Simulation summary

crystal & symmetry & functional & remark & average DOS within approximately ±0.4 eV of the Fermi level [states/eV per atom] \\
\hline
AgCu4Bi & #216 & PBEsol & doubtful & 0.244 \\
TaNb2W4Cr & C2/m & HSE06 & - & 0.498 \\